DFT results

## rhombohedral Pb3Sn2S2Se3 in R3m, no. 160
r2SCAN+rVV10 results
E_f: -0.6 eV per atom